Compound  Space group  Theory  Result
CaNbIr  P4/nmm, No. 129  r²SCAN  G-modulus 35.1 GPa; Young's modulus 93.0 GPa; negative ratio of transverse to axial strain 0.32; crystal density 7.69 g/cm³; inverse volume compressibility 82.8 GPa; universal anisotropy factor AU 0.48
Ni8Sb  I4/mmm, No. 139  r²SCAN  imaginary part of the interband dielectric function at 0.5 eV 89; imaginary part of the interband dielectric function at 0.75 eV 52; imaginary part of the interband dielectric function at 1 eV 40; imaginary part of the interband dielectric function at 1.25 eV 34; imaginary part of the interband dielectric function at 1.5 eV 31; imaginary part of the interband dielectric function at 2 eV 19
CoAl2O4  P3m1, No. 156  r²SCAN+U  valence band effective density of states Nv at 300 K 4.4e+20 cm^-3; ΔE to next VB (same spin) 0.21 eV; energy separation between the spin-up and spin-down valence-band maxima 0.42 eV
Mn8O21  P-1, No. 2  r²SCAN+U  3d-projected electron count per Mn site in the occupied bands 4.8; occupied Mn 3d band centre relative to the VBM -4.80 eV; 2p-projected electron count per O site in the occupied bands 4.6; occupied O 2p band centre relative to the VBM -3.51 eV
K6IBr3Cl2  C2/m  HSE06  computed Eg 5.39 eV
Sr3Al2Si2  Immm, No. 71  r²SCAN  density of states at the Fermi level 0.27 per eV per atom
NaGdCoWO6  P21, No. 4  r²SCAN+U shifted to the HSE06 gap  long-wavelength refractive index 2.14; optical dielectric constant 4.59; index of refraction at 589 nm 2.21; static electronic birefringence 0.059; birefringence value (Δn) at λ = 589 nm 0.073; Abbe value 22
C9H11ClCu2O10  Cmcm, No. 63  HSE06  computed Eg 4.00 eV